Simulation summary

[r²SCAN] lutetium platinum carbide (LuPtC₂) (P4/nmm), in the unit cell of LuNiC₂: density of states within about 0.2 eV of the Fermi level = 0.185 states/eV per atom